When ClCsF2(010) surface (Pnnm) (7.6 Å slab) is calculated with HSE06, the computed E_g (direct) is 6.064 eV.

We ran r2SCAN on a (100)-cut slab of Ni3Pt4W2 (with a thickness of about 8 Å, orientation given in the ordered crystal's own axes) and found that its vacuum work function is 4.27 eV.

When a neutral V_Cu center (site 2 of 3) in Cu5Pd3 (Cmmm) (32-site supercell) is calculated with HSE06, the density of states within about 0.4 eV of the Fermi energy is 0.233 states/eV per atom.

We ran PBEsol on a neutral Tl_i center in FrInTl2 (P2_1/m) (32-site supercell) and found that its maximum host-atom displacement Δr_max is 1.093 angstrom.

We ran LDA on AuCl6CuRb2(100) surface (I4/mmm) (7.0 Å slab) and found that its CBM depth below vacuum is 5.14 eV.

When a neutral W vacancy (site 3 of 4) in V5W11 (P4/mmm) (32-atom cell, W-rich) is calculated with BLYP (remark: doubtful: it includes the strain energy of another functional's geometry), the E_f is 2.83 eV.

When a (110)-cut slab of molybdenum dioxide (MoO2) (thickness t ≈ 10 Å) is calculated with HISS, the vacuum work function is 5.60 eV.

We ran AM05 on Al8CoRu7 (Cmmm) and found that its density of states within about 0.4 eV of the Fermi energy is 0.752 states/eV per atom.

We ran r2SCAN+rVV10 on a 2D sheet of PtSe8Sn2Zr (C2) (layer number N = 1) and found that its IP is 6.12 eV.

We ran HSE06 on a neutral Sn_In center (next to 1 In, 6 Ni and 2 Sn) in InNi2Sn (Pmm2) (24-site supercell) and found that its density of states within about 0.4 eV of the Fermi energy is 0.346 states/eV per atom.

We ran MACE-MPA-0 (machine-learned potential) on a neutral P-on-As antisite in Ga4PAs2Sb (P-42m) (32-atom cell, from the pure elements) and found that its E_f is -0.08 eV.

When the (0001) surface of copper diselenide (CuSe2) (P6_3/mmc) (9.7 Å slab) is calculated with SCAN+rVV10 (remark: doubtful: it includes the strain energy of another functional's geometry), the surface energy is 0.80 J m-2.

We ran DD-PBE0 on LiNbO3-type ZnGeO3 (R3c) and found that its computed maximum bandgap in the neighbourhood of the Fermi energy is 4.228 eV and its computed HOMO-LUMO energy gap ΔE_HL is 4.228 eV.

When a neutral C_i center in Al3Cu3Ni2 (P-62m) (24-site supercell) is calculated with MS-PBEl, the density of states within about 0.4 eV of the Fermi energy is 0.350 states/eV per atom.

When the (110) surface of Pd8Zn3P2 (Cmmm) (13.0 Å film) is calculated with PBEsol, the density of states within about 0.2 eV of the Fermi energy is 0.295 states/eV per atom.

When Pb substituting for Sn in CoSn2 (I4/mcm) (1 in 16) is calculated with PBEsol, the density of states within about 0.4 eV of the Fermi energy is 0.556 states/eV per atom.